Computed values

the transition state of the gas-phase ligand exchange WH2Cp2 + AlH3 → WH3Cp + AlH2Cp, singlet path, step 1 of 2 / ωB97X-D3(BJ) / distance between the Al and C atoms that become bonded in the reaction 2.08 Å / Mayer bond order of the Al–C bond formed in the reaction 0.64
transition state for the gas-phase silylation reaction Al(CH3)3 + Si2H6 → Al(SiH3)(CH3)2 + SiH3CH3, on the singlet surface / ωB97X-D3(BJ) / r_Al–C (breaking bond) 2.12 Å / Mayer bond order of the breaking Al–C bond 0.54 / d(Si–Si) of the breaking bond 2.63 Å / breaking-bond Si-Si bond order (Mayer) 0.56 / Al···Si separation in the nascent bond 2.50 Å / Al–Si Mayer bond order (forming bond) 0.46
gas-phase reaction Al(CH3CH(CH3)O)(CH3)2 + SiH3OSiOSiH3 → Al(Si(CH3)(OSiH3)2)(CH3CH(CH3)O)(CH3), second reactant: a molecular model of a twofold Si, which is a silylene; surface modeled: silica / ωB97X-D3(BJ) (remark: the new group bends back onto the metal, which a surface may not allow) / d(Al–C) of the broken bond in the product 3.81 Å / Mayer bond order of the broken Al-C bond in the product 0.00 / distance between the newly bonded Al and Si atoms in the product 2.44 Å / Mayer's bond order for the new aluminum-silicon bond in the reaction product 0.89 / distance between the newly bonded Si and C atoms in the product 1.86 Å / Mayer's bond order for the new silicon-carbon bond in the reaction product 1.18
gaseous AlPhCl2⁻, doublet, anion of: dichloro(phenyl)aluminium / ωB97X-D3(BJ) / central atom–ligand distance d(Al–C) 1.996 Å / central atom–ligand distance d(Al–Cl) 2.204 Å / θ_C-Al-Cl 107 degrees / Cl-Al-Cl bond angle 109 degrees
gaseous AlMe⁺, doublet, cation of: methylaluminium / ωB97X-D3(BJ) / Al–C distance 1.970 Å
gaseous AlMe2(OMe)⁻, doublet, anion of: methoxodimethylaluminium / ωB97X-D3(BJ) (remark: the ion is at best metastable) / central atom–ligand distance d(Al–C) 1.999 Å / Al–O distance 1.775 Å / C-Al-C bond angle 113 degrees / narrowest C–Al–O angle 107 degrees / largest C–Al–O bond angle 110 degrees
gaseous [AlMe2(SMe)]2 / PBE0-D3(BJ) / Al-L bond length (L bound through C) 1.960 Å / Al-L bond length (L bound through S) 2.369 Å / IAO partial charge of the central Al atom 0.90 e / Bader charge of the central Al atom 2.31 e / distance between the two central atoms 3.149 Å
transition state for the gas-phase silylation reaction AlH(CH3)2 + SiHCl3 → AlH(SiCl3)(CH3) + CH4, on the singlet surface / ωB97X-D3(BJ) / r_Al–C (breaking bond) 2.10 Å / Mayer bond order of the breaking Al–C bond 0.69 / r_H–Si (breaking bond) 1.82 Å / Mayer bond order of the breaking H–Si bond 0.41 / Al···Si separation in the nascent bond 2.65 Å / Al–Si Mayer bond order (forming bond) 0.36
gaseous Al(nBu)Cl2⁺, doublet, cation of: butyldichloroaluminium / ωB97X-D3(BJ) / central atom–ligand distance d(Al–C) 2.210 Å / central atom–ligand distance d(Al–Cl) 2.046 Å / narrowest C–Al–Cl angle 107 degrees / largest C–Al–Cl bond angle 108 degrees / Cl-Al-Cl bond angle 131 degrees
intermediate of the gas-phase ligand exchange RhCp(CO)2 + AlH3 → RhH(CO)2 + AlH2Cp, singlet, containing both reactant and product bonds, off the reaction pathway / ωB97X-D3(BJ) / distance between the Al and C atoms that become bonded in the reaction 2.11 Å / Mayer bond order of the Al–C bond formed in the reaction 0.84
gaseous AlMe(dmae)⁻, singlet, anion of: (2-dimethylaminoethoxo)(methyl)aluminium / ωB97X-D3(BJ) / central atom–ligand distance d(Al–C) 2.066 Å / Al–O distance 1.846 Å / Al–N distance 2.308 Å / θ_C-Al-N 92 degrees / θ_C-Al-O 102 degrees / θ_N-Al-O 80 degrees
an intermediate of the gas-phase ligand exchange Rh(cod)Cp + AlCl3 → Rh(cod)Cl + AlCpCl2, singlet, with both the old and the new bonds; cod: 1,5-cyclooctadiene / ωB97X-D3(BJ) / distance between the Al and C atoms that become bonded in the reaction 2.02 Å / Mayer bond order of the Al–C bond formed in the reaction 0.94
gaseous AlMeCl⁻, singlet, anion of: chloro(methyl)aluminium / ωB97X-D3(BJ) / Al–C distance 2.035 Å / Al–Cl distance 2.301 Å / θ_C-Al-Cl 95 degrees
an intermediate of the gas-phase ligand exchange Co(CH2CHCH2)(CO)3 + Al(CH3)2Cl → CoCl(CO)3 + Al(CH2CHCH2)(CH3)2, singlet, with both the old and the new bonds / ωB97X-D3(BJ) / distance between the Al and C atoms that become bonded in the reaction 2.22 Å / Mayer bond order of the Al–C bond formed in the reaction 0.69
transition state of the gas-phase reaction Al(CH3CH(CH3)O)(CH3)2 + SiH3OSiOSiH3 → Al(Si(CH3)(OSiH3)2)(CH3CH(CH3)O)(CH3), singlet path; second reactant: a molecular model of a twofold Si, which is a silylene; surface modeled: silica / ωB97X-D3(BJ) / r_Al–C (breaking bond) 2.08 Å / Mayer bond order of the breaking Al–C bond 0.72 / Al···Si separation in the nascent bond 2.40 Å / Al–Si Mayer bond order (forming bond) 0.65 / Si···C separation in the nascent bond 2.42 Å / Si–C Mayer bond order (forming bond) 0.41
TS for the gas-phase reaction of Al(CH3)3 with Si(OH)(OSiH3)3 to give Al(CH3)2(OH) and Si(CH3)(OSiH3)3, singlet path; second reactant: a molecular model of a lone silanol; surface modeled: silica / ωB97X-D3(BJ) / r_Al–C (breaking bond) 2.42 Å / Mayer bond order of the breaking Al–C bond 0.26 / r_Si–O (breaking bond) 1.89 Å / Mayer bond order of the breaking Si–O bond 0.69 / Al···O separation in the nascent bond 1.78 Å / Al–O Mayer bond order (forming bond) 0.76
transition state of the gas-phase reaction Al(CH3CH(CH3)O)(CH3)2 + SiH(OSiH3)3 → AlH(CH3CH(CH3)O)(CH3) + Si(CH3)(OSiH3)3, singlet path; second reactant: a molecular model of a hydride; surface modeled: silica / ωB97X-D3(BJ) / r_Al–C (breaking bond) 2.16 Å / Mayer bond order of the breaking Al–C bond 0.46 / r_Si–H (breaking bond) 1.72 Å / Mayer bond order of the breaking Si–H bond 0.39 / Al···H separation in the nascent bond 1.64 Å / Al–H Mayer bond order (forming bond) 0.51
the transition state of the gas-phase silylation Al(CH3)3 + SiH2Cl2 → Al(SiHCl2)(CH3)2 + CH4, singlet path / ωB97X-D3(BJ) / r_Al–C (breaking bond) 2.10 Å / Mayer bond order of the breaking Al–C bond 0.68 / r_H–Si (breaking bond) 1.83 Å / Mayer bond order of the breaking H–Si bond 0.41 / Al···Si separation in the nascent bond 2.64 Å / Al–Si Mayer bond order (forming bond) 0.36
gaseous AlMe2(OSiH3) / PBE0-D3(BJ) / Al-L bond length (L bound through C) 1.946 Å / Al-L bond length (L bound through O) 1.695 Å / IAO partial charge of the central Al atom 1.29 e / Bader charge of the central Al atom 2.37 e
gaseous AlMe2(OH), name: hydroxodimethylaluminium / ωB97X-D3(BJ) / central atom–ligand distance d(Al–C) 1.946 Å / Al–O distance 1.709 Å / C-Al-C bond angle 124 degrees / narrowest C–Al–O angle 116 degrees / largest C–Al–O bond angle 120 degrees
gaseous AlMe2(SiCl3), name: dimethyl(trichlorosilyl)aluminium / ωB97X-D3(BJ) / central atom–ligand distance d(Al–C) 1.943 Å / Al–Si distance 2.443 Å / C-Al-C bond angle 128 degrees / narrowest C–Al–Si angle 116 degrees / largest C–Al–Si bond angle 117 degrees
gaseous AlMe(OSiH3)⁻, singlet, anion of: methyl(siloxo)aluminium / ωB97X-D3(BJ) / Al–C distance 2.055 Å / Al–O distance 1.813 Å / θ_C-Al-O 98 degrees
reactant complex of the gas-phase ligand exchange Mo(CH2CHCH2)Cp(CO)2 + Al(CH3)3 → Mo(CH2CHCH2)(CH3)(CO)2 + Al(CH3)2Cp, singlet spin state / ωB97X-D3(BJ) / distance between the Al and C atoms that become bonded in the reaction 4.19 Å / Mayer bond order of the Al–C bond formed in the reaction 0.00
the reactant complex of the gas-phase ligand exchange Mo(CH2CHCH2)Cp(CO)2 + AlCl3 → Mo(CH2CHCH2)Cl(CO)2 + AlCpCl2, singlet / ωB97X-D3(BJ) / distance between the Al and C atoms that become bonded in the reaction 4.10 Å / Mayer bond order of the Al–C bond formed in the reaction 0.00